Simulation summary

r2SCAN+rVV10 predicts that a free-standing (011) film of 8 cation layers cut from polar orthorhombic (Pca21) Hf0.5Zr0.5O2 (polar axis c, Hf and Zr in alternate planes, at +3% biaxial strain, bare, faces named by its polarization as cut) (remark: not checked against measurements; the film left that phase as it relaxed, and what it became depends on the search) has a mean nearest-neighbor cation–anion distance in cation layer 7 from the polarization's positive face of 2.136 Å and a mean nearest-neighbor cation–anion distance in cation layer 8 from the polarization's positive face of 2.118 Å.